Calculated properties

* CuCdS2 (P-4m2), at 2 GPa: PBE relative change in volume ΔV/V<sub>0</sub> -2.869 %